Simulation summary

Mn4Al5Si3 (P4mm) by r2SCAN => ρ 4.98 g/cm3, decomposition energy ΔE_d (compound minus competing phases) 54 meV per atom, crystal binding energy relative to isolated atoms 3.99 eV/atom, density of states at the Fermi energy 0.20 per eV per atom
cubic VMnBe4 (#216), NM calculation by r2SCAN => volume per atom 9 Å3/atom